DFT results

crystal & space group & theory & result \\
\hline
Sn2TaNbS4 & P-6m2 & r²SCAN & Sn 5s electron count per atom (filled states) 1.7; DOS-weighted average of E − E$_F$ over occupied Sn 5s states -6.58 eV; Sn 5p electron count per atom (filled states) 2.1; Ta 5d electron count per atom (filled states) 4.0; Nb 4d electron count per atom (filled states) 4.2; DOS-weighted average of E − E$_F$ over occupied Nb 4d states -3.14 eV \\
Pd$_3$In$_2$Ga$_2$ & Immm & r²SCAN & Pd 4d electron count per atom (filled states) 9.3; DOS-weighted average of E − E$_F$ over occupied Pd 4d states -3.61 eV; In 5s electron count per atom (filled states) 1.0; DOS-weighted average of E − E$_F$ over occupied In 5s states -6.46 eV; In 5p electron count per atom (filled states) 2.0; DOS-weighted average of E − E$_F$ over occupied In 5p states -3.77 eV \\
RbUIrO$_6$ & Imma & r²SCAN & Rb 4p electron count per atom (filled states) 6.0; VBM-referenced center of mass of the occupied Rb 4p partial DOS -10.37 eV; U 6d electron count per atom (filled states) 1.7; VBM-referenced center of mass of the occupied U 6d partial DOS -4.13 eV; U 5f electron count per atom (filled states) 2.5; VBM-referenced center of mass of the occupied U 5f partial DOS -2.69 eV \\
Ra$_2$CuMn(P$_2$O$_7$)$_2$ & P1 & r2SCAN+U & Cu 3d electron count per atom (filled states) 9.2; VBM-referenced center of mass of the occupied Cu 3d partial DOS -2.73 eV; Mn 3d electron count per atom (filled states) 5.2; VBM-referenced center of mass of the occupied Mn 3d partial DOS -2.31 eV; P 3p electron count per atom (filled states) 1.1; VBM-referenced center of mass of the occupied P 3p partial DOS -6.51 eV \\
Nb15Ru & Pm-3m & r²SCAN & Nb 4d electron count per atom (filled states) 4.2; DOS-weighted average of E − E$_F$ over occupied Nb 4d states -1.71 eV; Ru 4d electron count per atom (filled states) 7.2; DOS-weighted average of E − E$_F$ over occupied Ru 4d states -2.59 eV \\
Mn3VBr8 & R-3m & r2SCAN+U+rVV10 & Mn 3d electron count per atom (filled states) 5.2; VBM-referenced center of mass of the occupied Mn 3d partial DOS -3.90 eV; V 3d electron count per atom (filled states) 3.7; VBM-referenced center of mass of the occupied V 3d partial DOS -0.69 eV; Br 4p electron count per atom (filled states) 5.5; VBM-referenced center of mass of the occupied Br 4p partial DOS -2.96 eV \\
Cr$_5$B$_2$As & I4/mcm & r²SCAN & As 4p electron count per atom (filled states) 3.7; DOS-weighted average of E − E$_F$ over occupied As 4p states -5.31 eV \\
YCuMo$_2$O$_8$ & P1 & r²SCAN & O 2p electron count per atom (filled states) 4.8; VBM-referenced center of mass of the occupied O 2p partial DOS -4.56 eV \\
Sr$_3$C$_3$Te & P$\bar{6}$m2 & r²SCAN & C 2p electron count per atom (filled states) 3.5; VBM-referenced center of mass of the occupied C 2p partial DOS -3.45 eV; Te 5s electron count per atom (filled states) 1.8; VBM-referenced center of mass of the occupied Te 5s partial DOS -10.23 eV; Te 5p electron count per atom (filled states) 5.4; VBM-referenced center of mass of the occupied Te 5p partial DOS -1.80 eV \\
CsTlUBr6 & P-31c & r2SCAN+U & Cs 5p electron count per atom (filled states) 6.0; VBM-referenced center of mass of the occupied Cs 5p partial DOS -7.35 eV; Tl 6s electron count per atom (filled states) 2.0; VBM-referenced center of mass of the occupied Tl 6s partial DOS -3.55 eV; Tl 6p electron count per atom (filled states) 0.7; U 6d electron count per atom (filled states) 2.2 \\
CrPd$_2$Ag & P4/mmm & r²SCAN & Cr 3d electron count per atom (filled states) 4.9; DOS-weighted average of E − E$_F$ over occupied Cr 3d states -1.62 eV; Pd 4d electron count per atom (filled states) 9.4; DOS-weighted average of E − E$_F$ over occupied Pd 4d states -2.63 eV; Ag 4d electron count per atom (filled states) 9.8; DOS-weighted average of E − E$_F$ over occupied Ag 4d states -4.81 eV \\
AgTeSe$_2$ & P4/mmm & r2SCAN+rVV10 & Ag 4d electron count per atom (filled states) 9.8; DOS-weighted average of E − E$_F$ over occupied Ag 4d states -3.71 eV; Te 5s electron count per atom (filled states) 1.9; DOS-weighted average of E − E$_F$ over occupied Te 5s states -11.73 eV; Te 5p electron count per atom (filled states) 3.6; DOS-weighted average of E − E$_F$ over occupied Te 5p states -3.96 eV \\